Q: What does r2SCAN+SOC give for an Al atom occupying a Ga lattice site (7-fold site) in monoclinic Ba₄Ga₂O in P2₁/m (on 1 of 8 sublattice sites) (remark: doubtful: it includes the strain energy of another functional's geometry)?
A: The energy of substitution is 0.48 eV.

Q: What does PBEsol give for a Co atom occupying a vanadium lattice site in A15 V₃Pt in Pm-3n (on 1 of 24 sublattice sites)?
A: The energy of substitution is 0.44 eV.

Q: What does PET-OMat-S (machine-learned potential) give for a Hf atom occupying a Ta lattice site (site 1 of 2) in 6R-TaS₂ (on 1 of 8 sublattice sites) (remark: doubtful: it includes the strain energy of another functional's geometry)?
A: The energy of substitution is -1.32 eV.

Q: What does SevenNet-l3i5 (machine-learned potential) give for a Ni atom occupying a Zn lattice site (14-fold site) in monoclinic LaPd₄Zn₈ in C2/m (on 1 of 16 sublattice sites)?
A: The energy of substitution is 0.39 eV.